| Compound | Symmetry | Case | Theory | Remark | Result |
|---|---|---|---|---|---|
| atomic H adsorbed on Ir(211) precovered with 1.8 CH2CHCH2 per nm² | - | 1.09 nm² cell | rev-vdW-DF2 | - | Bader charge on the adsorbate (net) -0.17 e; change in work function due to adsorption 0.15 eV; ω_max of the adsorbate (harmonic) 1391 cm-1 |
| HfZrO₄ (hafnium zirconate) | Pc, monoclinic | complex of a magnesium-for-hafnium substitution and a strontium-for-hafnium substitution, polar orthorhombic phase, Hf and Zr in alternate (001) planes, charge -1, spin 1/2, about C1 symmetry, nucleus: Sr with 7 O at 2.32 to 2.49 Å, part of the defect, 3.2 Å from the atom with the most spin | DD-PBE0 on HSE06 geometries | this charge is never the stable one | spin density integrated over the atom's Voronoi cell 0.010 electrons |
| OAT transition state for RuH₂(PF₃)₃ + N₂O giving RuH₂(O)(PF₃)₃ + N₂ in the gas phase | - | triplet channel, reaction step 2 of 2 | ωB97X-D3(BJ) | - | length of the N–O bond that is cleaved in the reaction 1.47 Å; MBO of the N–O bond that breaks in the reaction 0.82; Ru–O distance (bond formed in the reaction) 2.02 Å; Mayer bond order for the ruthenium–oxygen bond established in the course of the reaction 0.71 |
| amorphous InGaZnO₄ with 6.9 OH/nm² | - | band of the symmetric Si-H stretch of SiH2 bonded to two O (one mode per cell) at the reacting site after the step O-SiH2(NEt2)* + H2O → O-SiH2(OH)* + HNEt2 (earlier: SiH2(NEt2)2 binds at O-H and loses NEt2 as HNEt2), 1.2 nm² surface cell | rev-vdW-DF2 | one small patch, and a learned potential made the glass; the product may have lower forms | average length of the stretching bonds 1.503 Å |
| clean Si(001)-2×1, strained by −3.0% in its plane | - | neutral In atom on Si's site, 2.22 nm² cell | rev-vdW-DF2//r2SCAN+rVV10 | r2SCAN+rVV10 missed its lab check; may include the trapping of the dopant's carrier | segregation energy from layer 9 to the surface layer, negative if favorable -1.26 eV; E_seg, 9th → 2nd layer (negative if favorable) -0.78 eV; energy change on moving the atom from the ninth to the third layer, between dimer rows -0.55 eV; ΔE_seg (L9 → L3, sub-dimer-row site), <0 favourable -0.77 eV; energy of the atom in the fourth layer between the dimer rows relative to the ninth layer -0.36 eV; segregation energy from the ninth to the sixth atomic layer, negative if favourable -0.08 eV |
| H interstitial in amorphous In-Ga-Zn-O (In:Ga:Zn = 2:1:1) | - | N = 171 atoms, sample 1, EF − E_CBM = 0, with respect to ½H₂ | HSE06 hybrid DFT | a learned potential made the glass; the activation energy is too high, to judge by measurements | combined formation (lowest) and long-range migration energy, E_f + Eb, in the +1 charge state 0.13 eV |
| ZnO (zinc(II) oxide) | P6₃mc, hexagonal | Na substituting for Zn at an undissociated basal screw dislocation, Burgers vector 1/3⟨11-20⟩, line along ⟨11-20⟩, core structure: shuffle set, in the middle of a six-membered ring, one defect per 12.9 Å of line | r2SCAN meta-GGA | - | distance between sodium and its closest atom in the bulk, charge -1 2.18 Å; Löwdin charge of Na in the bulk, charge state -1 0.68 e |
| antipolar orthorhombic (Pbca) ZrO2 with Se on 3.12% of the anion sites | - | no external stress, supercell composition Zr₃₂O₆₂Se₂ | GGA-PBEsol | not checked against measurements | energy relative to the polar orthorhombic Pca2_1 phase -16.4 meV per formula unit |